First-principles data

crystal	system	functional	remark	mean separation of the defect's carbon atom from 2 neighbouring carbon atoms [Å]
cubic diamond (carbon)	complex formed by a native carbon interstitial and germanium on a lattice site, charge -2, Cs symmetry	RPBE at r²SCAN's lattice	the defect has a further local mode, which wasn't calculated	1.355